Crystal	System	Method	Remark	Result
commensurately grown Si0.75Ge0.25 on the (001) surface of silicon	Si atom (bonded to 3 Si at 2.35 to 2.50 Å; 2.0 Å from the defect's centre; 7.6 Å into the Si0.75Ge0.25 from the other interface) at a Si vacancy (charge -1; spin moment 1 μB; 7.6 Å into the Si0.75Ge0.25 from the interface) in a stack	PBEsol ΔSCF on HSE06 geometries	atoms' shifts narrowly missed their lab check; one small model of the interface; the frozen core made Si's shifts 12% too large in test molecules	initial-state component of the Si 2p CLS vs. the same atom in the defect-free cell 0.17 eV
Si4O5N2/Si(001) interface	Si atom (bonded to 1 O at 1.63 Å, 2 N at 1.71 to 1.72 Å and 1 Si at 2.42 Å; 1.4 Å from the defect's centre; 1.0 Å into the amorphous Si4O5N2 from the interface) at an N vacancy (charge 0; spin moment 1 μB; 0.4 Å into the amorphous Si4O5N2 from the interface) in a stack	PBEsol ΔSCF on HSE06 geometries	atoms' shifts narrowly missed their lab check; one small model of the interface; the frozen core made Si's shifts 12% too large in test molecules; includes this model's interface dipole	initial-state part of ΔEB(Si 2p) w.r.t. the mean EB of interior sites in the Si with the defect absent 0.92 eV; final-state relaxation part of the Si 2p chemical shift vs. the average line inside defect-free silicon 0.96 eV